DFT results

1. Ba₂Ta₅O₉ (#123), neutral vacant Ta site (6-fold site), supercell of 32 atoms: GGA-PBEsol density of states within about 0.4 eV of the Fermi level 0.149 states/eV per atom
2. BaMgO₂(001) (#62), 18.0 Å thick layer: HSE theoretical smallest direct gap 4.344 eV
3. BaPtGa3 (I4mm), neutral Ga vacancy (4-fold site), 25-atom cell: r²SCAN density of states within about 0.4 eV of the Fermi level 0.478 states/eV per atom
4. LaNbPO (P4/nmm): SevenNet-l3i5 (machine-learned potential) formation energy -1.81 eV/atom